According to r2SCAN+rVV10, antimony trichloride (space group Pnma, #62) has an elastic constant C44 of 8.5 GPa, an elastic constant C55 of 9.3 GPa and an elastic constant C66 of 11.5 GPa.